NaCl-type sodium iodide
functional: DFT-PBE
calculated smallest valence-to-conduction band gap at the same k-point: 3.571 eV
measured: band gap = 5.8 eV

Zr2N2ClBr, sheet
functional: DFT-r2SCAN
calculated smallest valence-to-conduction band gap at the same k-point: 2.393 eV

Sr₂TiSnO₆ (I4/m), P = 6 GPa
functional: RPBE
calculated smallest valence-to-conduction band gap at the same k-point: 3.377 eV

OsPb (P2₁3)
functional: DFT-HSE06
remark: doubtful: the step to a band edge, which was taken from another method's bands, may not hold here
calculated smallest valence-to-conduction band gap at the same k-point: 0.458 eV

InBP₂ (P4̄m2)
functional: HSE06@PBE
calculated smallest valence-to-conduction band gap at the same k-point: 1.192 eV

PbGe₃Si₂N₈ (C2)
functional: DFT-PBE
calculated smallest valence-to-conduction band gap at the same k-point: 1.475 eV

ordered PbHf₀.₅Ti₀.₅O₃ (Pmm2), biaxially strained by +1% in the (100) plane
functional: DFT-PBE
calculated smallest valence-to-conduction band gap at the same k-point: 2.369 eV

ordered In₀.₅Al₀.₅P₀.₅As₀.₅ (Pmm2), +2% uniaxial deformation along [100]
functional: DFT-PBE
calculated smallest valence-to-conduction band gap at the same k-point: 1.163 eV

CaZnTe2 (R-3m)
functional: vdW-DF-cx
calculated smallest valence-to-conduction band gap at the same k-point: 1.250 eV

Al2AsSb (P3m1), -2% biaxial strain in the (0001) plane
functional: PBE+D2
calculated smallest valence-to-conduction band gap at the same k-point: 0.430 eV

AlB7N8 (Cm), at 1 GPa
functional: HSE06@PBE
calculated smallest valence-to-conduction band gap at the same k-point: 3.620 eV

Li₂TaSbO₆ (R3), [0001], [112̄0] shear strain component = +1.5%
functional: mBJ
calculated smallest valence-to-conduction band gap at the same k-point: 4.660 eV

Sn2S3Se (Cm), -1.5% biaxial strain in the (100) plane
functional: PBEsol+D3(BJ)
calculated smallest valence-to-conduction band gap at the same k-point: 1.041 eV

Cd₅ZnS₅Se (P3m1), P = 1.5 GPa
functional: DFT-PBEsol
calculated smallest valence-to-conduction band gap at the same k-point: 0.626 eV

LuNaSSe (I4₁md), +0.5% uniaxial deformation along [110]
functional: PBE0+D3(BJ)-ATM
calculated smallest valence-to-conduction band gap at the same k-point: 3.579 eV

ordered Hf₀.₅Zr₀.₅Si₀.₅Ge₀.₅O₄ (I4̄m2)
functional: HSE06@PBE
calculated smallest valence-to-conduction band gap at the same k-point: 6.590 eV

CuGaAsCl (Cc)
functional: DFT (LDA)
calculated smallest valence-to-conduction band gap at the same k-point: 0.421 eV

Ge4SSe3 (Pm), +0.5% biaxial strain in the (001) plane
functional: GW (G₀W₀@PBE)
calculated smallest valence-to-conduction band gap at the same k-point: 1.397 eV

ordered Ga₀.₅Al₀.₅P₀.₂₅As₀.₇₅ (P4̄m2), under biaxial strain of +1% in the (001) plane, other dimensions fixed
functional: HSE06@PBE
calculated smallest valence-to-conduction band gap at the same k-point: 1.867 eV

2H-silicon carbide (P6₃mc), +1% uniaxial deformation along [0001], cell otherwise fixed
functional: GW (G₀W₀@PBE)
calculated smallest valence-to-conduction band gap at the same k-point: 4.956 eV
measured: unstrained SiC (3C, F-43m): smallest direct gap = 6.0 eV (298 K)

ordered SnS₀.₅Se₀.₂₅Te₀.₂₅ (Pm), biaxially strained by +0.5% in the (100) plane
functional: DFT (LDA)
calculated smallest valence-to-conduction band gap at the same k-point: 0.709 eV

ordered Al₀.₅In₀.₅GaO₃ (P3̄m1), biaxially strained by -1% in the (0001) plane
functional: GLLB-SC
calculated smallest valence-to-conduction band gap at the same k-point: 4.489 eV

GeSe, sheet, +3% uniaxial strain along a shortest lattice vector, other dimensions held
functional: DFT-HSE06
calculated smallest valence-to-conduction band gap at the same k-point: 1.399 eV

sodium thioantimonate (Na₃SbS₄) (I4̄3m), -1% uniaxial deformation along [111]
functional: HSE06@PBE
calculated smallest valence-to-conduction band gap at the same k-point: 2.984 eV